{"formula": "ClHg2O", "sg": "P-1, #2", "case": "nitrogen substituting for oxygen, 1 in every 8 substituted", "xc": "HISS", "calculated widest gap in the density of states around EF [eV]": 3.014, "calculated ε(lowest unoccupied) − ε(highest occupied) [eV]": 3.014, "net spin magnetization integrated over the cell [μB]": 1, "maximum site-projected spin moment [μB]": 0.793}
{"formula": "Ag3FS3Te", "sg": "R3m, #160", "xc": "TASK", "median energy of optical transitions [eV]": 5.837}
{"formula": "In3Ga2Te5", "sg": "I4/mmm", "case": "(100) surface, 8.6 Å film", "xc": "HSE12", "workfunction [eV]": 4.7}
{"formula": "B1 AsU", "case": "neutral vacancy on the arsenic sublattice, periodic cell with 32 atoms", "xc": "PBEsol", "average outward movement of the atoms coordinating the defect site [angstrom]": -0.141, "max. displacement of host atoms [angstrom]": 0.141}
{"formula": "Ga2InPSb2", "sg": "Cm, #8", "case": "(010) face, 4.2 Å thick layer", "xc": "HSE06", "mean nearest-neighbour distance [angstrom]": 2.452, "slab thickness d between the centres of the outermost atoms [angstrom]": 3.000, "closest atom–atom distance [angstrom]": 2.295}
{"formula": "tolovkite (IrSbS)", "sg": "P213", "case": "(001) surface, 6.0 Å film", "xc": "PBEsol", "γ_surf [J m⁻²]": 1.2}
{"formula": "Nb4Mo3WB4 (niobium molybdenum tungsten boride)", "sg": "Cm, #8", "xc": "r2SCAN", "mean bond length at the Mo site for 9-fold coordination [angstrom]": 2.747, "mean bond length at the W site for 9-fold coordination [angstrom]": 2.748}
{"formula": "Ru6ZnSi5 (ruthenium zinc silicide)", "sg": "C2/m, #12", "xc": "HSE06", "N(E) within ~0.4 eV of EF [states/eV per atom]": 0.177}
{"formula": "Co-Pd compound Co5Pd3", "sg": "Amm2, #38", "xc": "r2SCAN", "average volume per atom [Å3/atom]": 13}
{"formula": "MgIn2SnO6 (magnesium indium tin oxide)", "sg": "R3, #146", "case": "neutral interstitial xenon, periodic cell with 40 atoms", "xc": "DSH", "calculated widest gap in the density of states around EF [eV]": 3.893, "calculated ε(lowest unoccupied) − ε(highest occupied) [eV]": 3.893}
{"formula": "AsO6Sr2Y", "sg": "R-3, #148", "case": "germanium substituting for arsenic, 1 in every 4 substituted", "xc": "HSE06", "remark": "doubtful: it includes the strain energy of another functional's geometry", "substitution energy [eV]": 1.8}
{"formula": "Ba-Co-Ga compound BaCoGa4", "sg": "Pmma, #51", "case": "copper substituting for cobalt, 1 in every 4 substituted", "xc": "r2SCAN", "a [angstrom]": 7.746, "unit-cell edge length b [angstrom]": 4.023, "cell length c [angstrom]": 7.818, "⟨dNN⟩ (dopant site, 8-fold coordination) [angstrom]": 2.573, "relative variation of the volume per atom [%]": 1.149}